2×1 reconstruction of the clean Ge(001) surface, reaction Si3H8(g) → SiH(SiH3)2* + H* (dissociative adsorption; SiH(SiH3)2 goes to the Sn atom and H to the Ge atom) at neighbouring atoms of two dimers in one row (bare Ge and bare Sn), A = 2.56 nm² per surface cell by r2SCAN+rVV10 => TS distance between the Si and Sn atoms that become bonded 3.00 Å, TS distance between the H and Ge atoms that become bonded 1.75 Å, transition-state interatomic distance of the Si–H bond broken in the reaction 1.80 Å, lower bound on ν‡ (imaginary mode, absolute value) 144 cm⁻¹
O at the grain boundary of a Σ3 (112)[1-10] symmetric tilt bicrystal of fcc Ir, interstitial solute, 2.76×10¹⁴ atoms/cm² by r2SCAN + Landauer transport (remark: this method missed its lab check on pure metals' clean boundaries; may not be converged) => solute-induced increase in specific grain boundary resistance -0.009 fΩ m², Sharvin-corrected specific resistance 0.566 fΩ m², R̄ 53.0 %, area-normalized Landauer conductance 0.9377 ×10¹⁵ S/m²
amorphous In-Zn-O with In:Zn = 1:1, In atom (bonded to 6 O; to 5 O without the defect; 2.04 Å from the defect) at an O vacancy with one H 4.2 Å away (charge +1; as H on metal; the missing O was bonded to 3 In and 1 Zn; the metals nearest to the vacant site are In at 2.0 Å, In at 2.3 Å, In at 2.5 Å, Zn at 2.6 Å and Zn at 2.6 Å) by r2SCAN (remark: not checked against measurements; a learned potential made the glass; without the cell's charged background, about 0.2 eV higher per unit of positive charge; with the core hole its sign may differ) => In 1s XPS binding energy shift (initial-state approximation) referenced to the mean of all In sites in the defect-free film -0.24 eV, initial-state In 1s core-level shift (CLS) from the same atom's binding energy in the pristine structure -0.52 eV
cubic In2O3, Gd dopant on an In site (GdIn), In site with C2 symmetry, neutral charge state by PBEsol (partly with r2SCAN force constants) + T-matrix and Boltzmann transport (remark: the same calculation in r2SCAN missed its lab check) => κph (T = 300 K, n_def = 1 × 10¹⁷ cm⁻³) 12.8 W m⁻¹ K⁻¹, lattice thermal conductivity κL (300 K, 1e18 defects/cm³) 12.8 W m⁻¹ K⁻¹, lattice thermal conductivity at room temperature for a defect concentration of 1 × 10¹⁹ cm⁻³ 12.7 W m⁻¹ K⁻¹, phononic thermal conductivity at room temperature with 1 × 10²⁰ defects per cubic centimeter 12.1 W m⁻¹ K⁻¹, κ_lat(300 K) at a defect concentration of 1×10²¹ cm⁻³ 9.47 W m⁻¹ K⁻¹
monoclinic Ga2O3, Li–N defect pair (LiGa–NO), charge +2, spin 1/2, on the Ga site with 4 O at a mean 1.84 Å and the O site with 3 Ga at a mean 1.87 Å, about C1 symmetry, nucleus: Ga with 3 O at 1.80 to 1.86 Å and 1 N at 2.06 Å, 2.06 Å from the atom with the most spin by HSE06 (remark: the isotropic part lacks core polarization) => smallest-magnitude principal value of the ⁶⁹Ga hyperfine tensor -5.19 MHz, ⁶⁹Ga principal hyperfine coupling constant (second largest in magnitude) -12.0 MHz, gallium-69 hyperfine parameter along the principal axis of strongest coupling 14.1 MHz
amorphous In-Ga-Zn-O (In:Ga:Zn = 1:3:2), Ga atom (bonded to 5 O at 1.85 to 2.33 Å), defect-free, melt-quenched sample 8 by HSE06 on r2SCAN geometries (remark: such values missed their lab check; a learned potential made the glass) => ⁷¹Ga quadrupolar coupling constant C_Q 10.8 MHz
the gas-phase dissociation YCl3(NHMe2) → YCl2(NHMe2) + Cl by CCSD(T)//ωB97X-D3(BJ) (remark: not checked against measurements) => bond dissociation energy (BDE) at 0 K 5.74 eV
Ni2Si (Pnma), dissolved Mo, rich limits set by the pure elements or spontaneous vacancies, ignoring other compounds by r2SCAN (remark: this method missed its lab check) => activation energy for Ni-vacancy-mediated diffusion at equilibrium under Ni-rich conditions, referenced to the most stable site 2.85 eV, activation energy for Ni-vacancy-mediated diffusion at equilibrium under Si-rich conditions, referenced to the most stable site 2.06 eV
the gas-phase protolysis ZrF4 + (CH3)2NNH2 → Zr(CH3N(CH3)NH)F3 + HF by ωB97X-D3(BJ) => r(Zr–F) of the reacting bond in the first reactant 1.90 Å, Zr-F Mayer BO (reacting bond, reactant 1) 0.92, atomic charge of Zr in the first reactant from Hirshfeld population analysis 1.06 e, H–N interatomic distance for the bond undergoing reaction in the second reactant 1.01 Å, H-N Mayer BO (reacting bond, reactant 2) 0.99
H transfer from adsorbed Si3H8 to the surface, leaving adsorbed SiH3SiH2SiH2, on Si-terminated C54-TiSi2(111) already bearing 4.4 CH3CH(CH3)O per square nanometer, in-plane cell area 1.36 nm² by RPBE//rev-vdW-DF2 (remark: the layer has a lower arrangement that the search missed; the saddle has no imaginary mode on a rigid slab; the surface itself rearranges; counts from the reactant's rearranged layer; the top may be too high, as its layer is in a higher form than the reactant's; the search may have missed a lower arrangement of the layer; the barrier may be too low, as DFT didn't follow the whole path) => apparent activation barrier, referenced to the gas-phase reactant 3.56 eV
amorphous Ga-Zn-O with Ga:Zn = 1:5, H atom (neighbours Zn at 1.61 Å (which has 3 O), Ga at 1.84 Å (4 O); nearest O at 2.44 and 2.51 Å) at an O vacancy holding one H (charge -1; as H on metal; the missing O was bonded to 1 Ga and 3 Zn; nearest metals Ga at 1.6 Å, Zn at 1.8 Å, Zn at 2.1 Å, Zn at 2.7 Å and Ga at 3.2 Å) by HSE06 on r2SCAN geometries (remark: such values missed their lab check, which had only other elements; a learned potential made the glass; metals trap two of the electrons, and in HSE06 such forms are almost never as stable as charge +1) => quadrupolar coupling C_Q(²H) 0.048 MHz, asymmetry parameter of the nuclear quadrupole interaction 0.82
luzonite Ga3AlAs4 (P-43m), Cd on Al's site, an ordered alloy, with the pure elements as reservoirs by rev-vdW-DF2 with HSE06 band edges (remark: not checked against measurements) => ΔHf (EF = E_VBM + Eg/2) 1.29 eV, thermodynamically stable charge state at EF = E_VBM + Eg/2 -1 e
N2H4* → 2 NH2* on C2H5-precovered Ru(10-15) (5.9 C2H5/nm²), in-plane cell area 1.35 nm² by optB88-vdW//rev-vdW-DF2 (remark: the same calculation in rev-vdW-DF2 missed its lab check on clean surfaces' barriers; the layer has a lower arrangement that the search missed; the layer rearranges into a higher form than its reference, and a lower one may exist; the search may have missed a lower arrangement of the layer) => activation energy from the adsorbed reactant 0.46 eV, Ea of the reverse step, with the products adsorbed apart as the reference 2.65 eV, transition-state energy relative to that on the clean surface, both referenced to the gas phase 1.24 eV
cubic Y2O3, Ge–Ge defect pair (GeY–GeY), charge +1, spin 1/2, on the Y site with 6 O at a mean 2.28 Å and the Y site with 6 O at a mean 2.28 Å, about C1 symmetry, nucleus: Y with 6 O at 2.22 to 2.48 Å, 3.69 Å from the atom with the most spin by HSE06 (remark: this charge is never the stable one; the isotropic part lacks core polarization) => smallest-magnitude principal value of the ⁸⁹Y hyperfine tensor -6.47 MHz, ⁸⁹Y hyperfine A-tensor eigenvalue of second-largest magnitude -6.52 MHz, yttrium-89 principal hyperfine coupling of greatest magnitude -8.67 MHz
Al2O3 (amorphous, initially bare) after O → S substitution at 0.9 nm⁻², surface area of 1.11 nm² per cell by rev-vdW-DF2//r2SCAN+rVV10 (remark: one patch of a glass that a learned potential made) => shift of the vacuum level from the unmodified surface, relative to the potential deep in the slab 0.19 eV
Pd_3/1T-SnS2 (monolayer), most favorable adsorption geometry found, cluster unreacted with the surface by PBEsol (remark: the same calculation in r2SCAN+rVV10 missed its lab check; rests on an intact structure that is metastable against reacting with the surface; a cluster changed between flat and heaped in this method) => per-atom dissociation energy of the supported cluster into isolated adatoms -0.29 eV, detachment energy of one atom to an isolated adatom -0.23 eV, energy per metal atom referenced to the bulk phase of the metal 0.86 eV, per-atom atomisation energy of the adsorbed cluster into gas-phase atoms, leaving the clean slab 3.59 eV
amorphous Ga-Zn-O with Ga:Zn = 1:1, O atom (bonded to 1 Ga and 2 Zn; 3.72 Å from the defect) at interstitial H (charge +1; as a hydroxyl; nearest metals Zn at 2.3 Å, Ga at 2.3 Å, Zn at 2.4 Å, Ga at 2.6 Å and Ga at 2.6 Å) by r2SCAN (remark: such values missed their lab check; a learned potential made the glass) => ¹⁷O NMR quadrupolar coupling parameter C_Q 5.36 MHz, asymmetry parameter of the nuclear quadrupole interaction 0.12
wurtzite ZnO, Al–Na defect pair (AlZn–NaZn), charge 0, C1 symmetry, local vibrational mode: the 3rd highest of 7 by r2SCAN (remark: its lab check passed, but had no case like this) => harmonic wavenumber ν̃ 680 cm⁻¹
amorphous In-Ga-Zn-O (In:Ga:Zn = 4:1:1), In atom (bonded to 4 O and 1 H; to 5 O without the defect; 2.12 Å from the defect) at an O vacancy holding two H (charge +2; as one H on metal and a hydroxyl; the missing O was bonded to 3 In; nearest metals In at 2.1 Å, In at 2.1 Å, In at 2.2 Å, In at 3.0 Å and In at 3.5 Å) by r2SCAN (remark: such values missed their lab check, which had only other elements; a learned potential made the glass; the structure isn't a minimum in HSE06) => QCC C_Q for In-115 -238 MHz, asymmetry parameter of the nuclear quadrupole interaction 0.68
P on Si's site near the interface of Si4O5N2 on Si(001), 1.6 Å into the amorphous Si4O5N2 from interface 2, at a site bonded to 1 N + 3 O by HISS (remark: one site in one model; one charge is only metastable; includes a wider rearrangement of the stack; the same calculation in HSE06 missed its lab check) => ε(+1/0) − E_VBM, Si 1.81 eV, ε(+1/-1) − E_VBM, Si 1.78 eV, ε(0/-1) − E_VBM, Si 1.74 eV
near-interface V_Ga-H defect in an Al2O3/GaN(0001) stack, 3.4 Å deep in GaN, interface 1, Ga-face (0001) GaN/Al2O3 by TASK (remark: one site in one model; the same calculation in HSE06 missed its lab check) => -1/-2 CTL relative to the GaN VBM 1.33 eV
clean AlN(10-10) surface, ordered monolayer of C6H6O (R-OH → RO* + H*, R = phenyl, H* on a surface anion), areal density 3.24 nm⁻², 1-molecule supercell by BEEF-vdW on rev-vdW-DF2 geometries (remark: this kind of calculation missed its lab check; such changes were mostly too negative) => surface-dipole contribution to the work function change on coating (vacuum-level step, no band bending) -0.75 eV
Si0.5Ge0.5(100)-(2×1), with one H on each dimer atom, then modified (H replaced by Cl: 0.8 per nm²), recoil ejection of SiCl from the surface, kick along the outward normal to the group SiCl as a whole, which has 3 Si-Ge bonds to the surface and whose Si lies 1.94 Å below the highest atom, 1.22 nm² cell at 0 K, one trajectory after a recoil of 8.045 eV by r2SCAN molecular dynamics => maximum atomic displacement in the slab as the SiCl clears the surface 1.15 Å
alpha-quartz SiO2 (P3221), F on O's site next to a vacancy of O, net spin 1 μB at charge 0 and 0 μB at charge -1, in a metastable form at charge -1 by HISS (remark: such values missed their lab check) => luminescence band width at 0 K for capture of a hole by the defect with charge -1 0.68 eV